Calculated properties

Compound & System & Functional & Remark & Ba solution energy with rock-salt BaO as the Ba source and monoclinic HfO₂ as the sink [eV per Ba] \\
\hline
isolated slab with 6 metal-atom layers built from bulk ferroelectric Pca21 Hf₀.₅Zr₀.₅O₂ in the (001) orientation & P ∥ c, Hf/Zr layer-ordered, 1×2 supercell, passivated by 2 OH⁻ on the +P face and 2 H⁺ on the −P face, 1 Ba_Hf + 1 V_O per 53 Å², dopants in the central layers & one-shot HSE06 on r2SCAN+rVV10 orbitals and geometries & not checked against measurements; includes a rearrangement of a face & 0.286 \\